compound & symmetry & case & method & remark & core-level Ti 2p binding-energy shift (relative to the perfect crystal) [eV] & initial-state part of the Ti 2p shift (relative to the perfect crystal) [eV] & final-state (screening) part of the Ti 2p shift (relative to the perfect crystal) [eV] \\
\hline
anatase TiO$_2$ & No. 141 & Al dopant on a Ti site (Al$_{Ti}$), charge -1, atom: Ti with 6 O at 1.87 to 2.00 Å, 3.7 Å from the defect & r²SCAN ΔSCF & such values missed their lab check, which had only other elements & -0.13 & -0.17 & 0.04 \\